{"compound": "bare θ-TaN(0001), ending in Ta", "system": "O atom (bonded to 3 Ta of the surface; one of 2 alike) of reacted MoO2Cl2 (split into ClMo (on Ta), 2 × O (on Ta) and Cl (on Ta)), adsorbed at an areal density of 1.12/nm²", "method": "r2SCAN+rVV10", "remark": "the surface is metastable, as it has a lower form; other products may be lower", "minimum O–Ta bond distance to the substrate [angstrom]": 2.04, "longest adsorbate–surface O–Ta bond [angstrom]": 2.08, "height relative to the topmost heavy atom of the surface before adsorption [angstrom]": 1.2}